PBE+D3(BJ) gives a two-dimensional (2D) nanosheet of vanadium disulfide (VS<sub>2</sub>) a work function of 5.89 eV.